Compound & Symmetry & Method & Result \\
\hline
CaRuRhP2 & I-4m2 & DFT (r2SCAN) & number of 4d electrons per ruthenium atom in filled states 7.5; normalized first moment of the occupied Ru 4d projected density of states about EF -3.26 eV; number of 4d electrons per rhodium atom in filled states 8.4; normalized first moment of the occupied Rh 4d projected density of states about EF -3.83 eV; number of 3p electrons per phosphorus atom in filled states 3.6; normalized first moment of the occupied P 3p projected density of states about EF -5.34 eV \\
NbAuZnGa & Pmmm & DFT (r2SCAN) & number of 4d electrons per niobium atom in filled states 4.7; normalized first moment of the occupied Nb 4d projected density of states about EF -2.08 eV; number of 5d electrons per gold atom in filled states 9.6; normalized first moment of the occupied Au 5d projected density of states about EF -5.06 eV; number of 3d electrons per zinc atom in filled states 9.9; normalized first moment of the occupied Zn 3d projected density of states about EF -7.42 eV \\
Y4CuAu3 & Pmm2 & DFT (r2SCAN) & number of 4d electrons per yttrium atom in filled states 2.1; normalized first moment of the occupied Y 4d projected density of states about EF -2.23 eV; number of 3d electrons per copper atom in filled states 9.7; normalized first moment of the occupied Cu 3d projected density of states about EF -3.17 eV; number of 5d electrons per gold atom in filled states 9.5; normalized first moment of the occupied Au 5d projected density of states about EF -5.27 eV \\
Sr2AlSbSe5 & Cmc2_1 & r²SCAN+rVV10 & number of 3p electrons per aluminum atom in filled states 1.7; number of 5s electrons per antimony atom in filled states 1.9; VBM-referenced center of mass of the occupied Sb 5s partial DOS -8.12 eV; number of 5p electrons per antimony atom in filled states 2.4; number of 4p electrons per selenium atom in filled states 4.9; VBM-referenced center of mass of the occupied Se 4p partial DOS -2.39 eV \\
C20H14F2O3 & P-1 & r²SCAN+rVV10 & number of 2p electrons per fluorine atom in filled states 5.3; VBM-referenced center of mass of the occupied F 2p partial DOS -5.96 eV \\
Pd5CuAu6 & Immm & DFT (r2SCAN) & number of 4d electrons per palladium atom in filled states 9.4; normalized first moment of the occupied Pd 4d projected density of states about EF -2.04 eV; number of 3d electrons per copper atom in filled states 9.8; normalized first moment of the occupied Cu 3d projected density of states about EF -1.94 eV; number of 5d electrons per gold atom in filled states 9.7; normalized first moment of the occupied Au 5d projected density of states about EF -4.07 eV \\
β-YSF & - & DFT (r2SCAN) & number of 4d electrons per yttrium atom in filled states 1.4; VBM-referenced center of mass of the occupied Y 4d partial DOS -3.38 eV; number of 3p electrons per sulfur atom in filled states 4.8; VBM-referenced center of mass of the occupied S 3p partial DOS -1.52 eV; number of 2p electrons per fluorine atom in filled states 5.6; VBM-referenced center of mass of the occupied F 2p partial DOS -4.46 eV \\
RbKNpO4 & I4mm & r²SCAN+U & number of 4p electrons per rubidium atom in filled states 5.9; VBM-referenced center of mass of the occupied Rb 4p partial DOS -9.38 eV; number of 3p electrons per potassium atom in filled states 6.0; VBM-referenced center of mass of the occupied K 3p partial DOS -12.37 eV; number of 6d electrons per neptunium atom in filled states 1.7; VBM-referenced center of mass of the occupied Np 6d partial DOS -3.07 eV \\
Zr5Sn2C3 & R-3m & DFT (r2SCAN) & number of 4d electrons per zirconium atom in filled states 2.9; number of 5s electrons per tin atom in filled states 1.4; normalized first moment of the occupied Sn 5s projected density of states about EF -7.67 eV; number of 5p electrons per tin atom in filled states 2.8; normalized first moment of the occupied Sn 5p projected density of states about EF -3.00 eV; number of 2p electrons per carbon atom in filled states 3.3 \\
GaIrO4 & P2_1/c & DFT (r2SCAN) & number of 4s electrons per gallium atom in filled states 0.5; normalized first moment of the occupied Ga 4s projected density of states about EF -6.47 eV; number of 4p electrons per gallium atom in filled states 0.7; normalized first moment of the occupied Ga 4p projected density of states about EF -4.87 eV; number of 5d electrons per iridium atom in filled states 6.4; normalized first moment of the occupied Ir 5d projected density of states about EF -4.03 eV \\
Sr2Ir3CuGa4 & P-4m2 & DFT (r2SCAN) & number of 4p electrons per gallium atom in filled states 2.3; normalized first moment of the occupied Ga 4p projected density of states about EF -3.24 eV \\
Ca3PtGa3Si2 & P-62m & DFT (r2SCAN) & number of 3p electrons per silicon atom in filled states 3.5; normalized first moment of the occupied Si 3p projected density of states about EF -2.03 eV \\
SrPtAuGa2 & P4/nmm & DFT (r2SCAN) & number of 4p electrons per gallium atom in filled states 2.3; normalized first moment of the occupied Ga 4p projected density of states about EF -3.15 eV \\
CaPt8P2 & C2/m & DFT (r2SCAN) & number of 5d electrons per platinum atom in filled states 9.0; normalized first moment of the occupied Pt 5d projected density of states about EF -3.54 eV; number of 3p electrons per phosphorus atom in filled states 3.4; normalized first moment of the occupied P 3p projected density of states about EF -6.18 eV \\
ZrZn2Ge & I4/mmm & DFT (r2SCAN) & number of 4p electrons per germanium atom in filled states 2.8; normalized first moment of the occupied Ge 4p projected density of states about EF -3.16 eV \\
CrVO4-type InPO4 & - & DFT (r2SCAN) & number of 5s electrons per indium atom in filled states 0.5; VBM-referenced center of mass of the occupied In 5s partial DOS -6.28 eV; number of 5p electrons per indium atom in filled states 0.7; VBM-referenced center of mass of the occupied In 5p partial DOS -4.74 eV; number of 3p electrons per phosphorus atom in filled states 1.0; VBM-referenced center of mass of the occupied P 3p partial DOS -5.16 eV \\
TiCoIrPt & Pmmm & DFT (r2SCAN) & number of 5d electrons per platinum atom in filled states 8.9; normalized first moment of the occupied Pt 5d projected density of states about EF -4.25 eV \\
Rb2Ni2PdS4 & Fmmm & DFT (r2SCAN) & number of 4p electrons per rubidium atom in filled states 6.0; VBM-referenced center of mass of the occupied Rb 4p partial DOS -11.50 eV; number of 3d electrons per nickel atom in filled states 8.7; VBM-referenced center of mass of the occupied Ni 3d partial DOS -1.40 eV; number of 4d electrons per palladium atom in filled states 8.9; VBM-referenced center of mass of the occupied Pd 4d partial DOS -2.86 eV \\
C17H38N4O3 & P1 & r²SCAN+rVV10 & number of 2p electrons per nitrogen atom in filled states 3.5; VBM-referenced center of mass of the occupied N 2p partial DOS -4.16 eV \\
C4H4N6S4Zn & P2_12_12_1 & r²SCAN+rVV10 & number of 3d electrons per zinc atom in filled states 10; VBM-referenced center of mass of the occupied Zn 3d partial DOS -5.72 eV; number of 2p electrons per carbon atom in filled states 2.1; VBM-referenced center of mass of the occupied C 2p partial DOS -5.80 eV; number of 2p electrons per nitrogen atom in filled states 3.7; VBM-referenced center of mass of the occupied N 2p partial DOS -5.21 eV \\
Ni12AlAs3 & P4/mmm & DFT (r2SCAN) & number of 4p electrons per arsenic atom in filled states 3.7; normalized first moment of the occupied As 4p projected density of states about EF -5.98 eV \\
La9Mg5Ni4 & P4/mmm & DFT (r2SCAN) & number of 5d electrons per lanthanum atom in filled states 2.5; normalized first moment of the occupied La 5d projected density of states about EF -1.57 eV; number of 4f electrons per lanthanum atom in filled states 0.2; normalized first moment of the occupied La 4f projected density of states about EF -1.23 eV; number of 3d electrons per nickel atom in filled states 8.8; normalized first moment of the occupied Ni 3d projected density of states about EF -1.89 eV \\
TbCu(SO4)(OH)3 & Pnma & r²SCAN+U & number of 3p electrons per sulfur atom in filled states 1.2; VBM-referenced center of mass of the occupied S 3p partial DOS -6.66 eV; number of 2p electrons per oxygen atom in filled states 5.0; VBM-referenced center of mass of the occupied O 2p partial DOS -3.48 eV \\
LaY2Ag & P4mm & DFT (r2SCAN) & number of 4d electrons per silver atom in filled states 9.7; normalized first moment of the occupied Ag 4d projected density of states about EF -5.10 eV \\